Simulation summary

We ran r2SCAN on LuSc(BO3)2 [R-3, #148] and found that its hole effective mass in the ab plane is 1.5 mₑ and its hole eff. mass (c direction) is 2.9 mₑ. When Na2H2P2O6·6H2O [C2/c, #15] is calculated with r2SCAN+rVV10, the hole eff. mass (c direction) is 1.6 mₑ. When Y2H4S [R-3m, #166] is calculated with r2SCAN, the hole effective mass in the ab plane is 0.11 mₑ and the hole eff. mass (c direction) is 1.6 mₑ. We ran r2SCAN on Hf2ON2 [P1, #1] and found that its hole effective mass at 9° from [011] is 1.4 mₑ, its hole effective mass at 14° from [01−1] is 3.0 mₑ and its effective mass of holes at 13° to the bc-plane normal is 5.5 mₑ. We ran r2SCAN+rVV10 on NbOCl2 [C2, #5] and found that its hole effective mass along a* is 19 mₑ, its b-axis hole mass mh,b is 25 mₑ and its hole eff. mass (c direction) is 30 mₑ. We ran r2SCAN+U on NiGeTaO6 [P42nm, #102] and found that its hole effective mass in the ab plane is 2.0 mₑ and its hole eff. mass (c direction) is 1.9 mₑ. We ran r2SCAN on Li8PbO6 [R-3, #148] and found that its hole effective mass in the ab plane is 2.0 mₑ and its hole eff. mass (c direction) is 5.1 mₑ. When C8H20N2NiO6 [P21/c, #14] is calculated with r2SCAN+rVV10, the effective mass of holes at 2° to the bc-plane normal is 4.3 mₑ, the mh* (2° from c) is 18 mₑ and the b-axis hole mass mh,b is 20 mₑ. When CaCe(BO3)2 [R-3, #148] is calculated with r2SCAN, the hole effective mass in the ab plane is 5.7 mₑ and the hole eff. mass (c direction) is 6.1 mₑ. We ran r2SCAN on Cs2AmTe3O12 [R-3m, #166] and found that its hole effective mass in the ab plane is 14 mₑ and its hole eff. mass (c direction) is 7.9 mₑ. When K4NaH5 [R-3m, #166] is calculated with r2SCAN, the hole effective mass in the ab plane is 8.2 mₑ and the hole eff. mass (c direction) is 11 mₑ. When C12H14N4O2 [P21/c] is calculated with r2SCAN+rVV10, the hole effective mass at 4° from [101] is 7.4 mₑ, the b-axis hole mass mh,b is 18 mₑ and the hole effective mass at 4° from [10−1] is 23 mₑ. When YAuSnSeS2 [Cmcm] is calculated with r2SCAN+rVV10, the b-axis hole mass mh,b is 0.22 mₑ, the hole effective mass along a is 0.25 mₑ and the hole eff. mass (c direction) is 1.5 mₑ. We ran r2SCAN on MnAlPa2O8 [C2/m, #12] and found that its effective mass of holes at 2° to the bc-plane normal is 0.57 mₑ, its b-axis hole mass mh,b is 4.2 mₑ and its mh* (2° from c) is 9.6 mₑ. When Rb2MnH5 [P4/mmm, #123] is calculated with r2SCAN, the hole effective mass in the ab plane is 9.4 mₑ and the hole eff. mass (c direction) is 0.36 mₑ. We ran r2SCAN+rVV10 on C10H8N6O7 [P-1] and found that its hole effective mass along a is 0.89 mₑ and its hole effective mass at 14° from [011] is 33 mₑ. When C4H12CuN10O2 [P21/c] is calculated with r2SCAN+rVV10, the hole eff. mass (c direction) is 5.0 mₑ and the b-axis hole mass mh,b is 7.1 mₑ. We ran r2SCAN on CsAgO2 [Cmcm, #63] and found that its hole eff. mass (c direction) is 1.3 mₑ, its hole effective mass along a is 6.5 mₑ and its b-axis hole mass mh,b is 8.8 mₑ. When LiPbScO4 [Imma, #74] is calculated with r2SCAN, the hole eff. mass (c direction) is 2.0 mₑ, the hole effective mass along a is 4.1 mₑ and the b-axis hole mass mh,b is 4.6 mₑ. When Ba2GaMoO6 [I4/mmm, #139] is calculated with r2SCAN+U, the hole effective mass in the ab plane is 3.3 mₑ and the hole eff. mass (c direction) is 6.0 mₑ. When UO2(IO3)2 [P21/c, #14] is calculated with r2SCAN, the b-axis hole mass mh,b is 4.3 mₑ, the mh* (7° from c) is 6.2 mₑ and the effective mass of holes at 7° to the bc-plane normal is 12 mₑ. We ran r2SCAN on MgP4 [P21/c, #14] and found that its mh* (29° from c) is 0.29 mₑ, its b-axis hole mass mh,b is 0.62 mₑ and its effective mass of holes at 29° to the bc-plane normal is 1.1 mₑ. We ran r2SCAN+U on Na2CuNiF6 [P21/c] and found that its effective mass of holes along c* is 14 mₑ, its b-axis hole mass mh,b is 21 mₑ and its hole effective mass along a is 30 mₑ. When Rb2AuGaH6 [Cm, #8] is calculated with r2SCAN, the m* of holes at 10° from the normal to (001) is 1.0 mₑ, the effective mass of holes at 10° to the a-axis is 2.5 mₑ and the b-axis hole mass mh,b is 3.5 mₑ.